Calculated properties

Formula & System & Functional & Result \\
\hline
transition state for the gas-phase silylation reaction Nb(CH$_3$)$_3$Cl$_2$ + SiH$_4$ → Nb(SiH$_3$)(CH$_3$)$_2$Cl$_2$ + CH$_4$ & S = 0 pathway & ωB97X-D3(BJ) & length of the breaking Nb–C bond 2.35 Å; MBO of the breaking Nb–C bond 0.78; length of the breaking H–Si bond 1.71 Å; MBO of the breaking H–Si bond 0.38; d(Nb–Si) of the forming bond 2.66 Å; Mayer bond order of the forming Nb-Si bond 0.62 \\
pre-reactive complex for gas-phase ligand exchange between Nb(CH$_3$)$_3$Cl$_2$ and AlH$_3$ to form NbH(CH$_3$)$_2$Cl$_2$ and AlH$_2$(CH$_3$) & spin multiplicity 1 & ωB97X-D3(BJ) & d(Nb–C) for the bond broken by the reaction 2.14 Å; Mayer bond order (MBO) of the Nb–C bond cleaved during the reaction 1.16; d(Al–H) for the bond broken by the reaction 1.66 Å; Mayer bond order (MBO) of the Al–H bond cleaved during the reaction 0.44; r_Nb–H (bond formed during the reaction) 1.87 Å; Nb-H Mayer bond order (bond formed by the reaction) 0.49 \\